[rev-vdW-DF2] bare θ-TaN(0001), ending in Ta, ordered monolayer of the thiol C6H6S (R-SH → RS* + ½ H2, R = phenyl), 3.36 molecules per nm², 1 per cell (remark: not checked against measurements; the uncoated surface has a lower, rebuilt form; a ring has leant over, and binds through its carbons): grafting energy per molecule from the vapour onto the ungrafted surface (favourable when negative) = -4.00 eV, area-normalized reaction energy with respect to the uncoated substrate and the vapor (negative values favorable) = -13.5 eV/nm²